Within ωB97M(2) with measured sublimation enthalpies, the reaction WO2Cl2(g) + H2O(g) → W(s) + 3/2 O2(g) + 2 HCl(g) (remark: the same calculation in ωB97M-V missed its lab check) is found to have a reaction enthalpy ΔH at T = 298 K of 8.16 eV.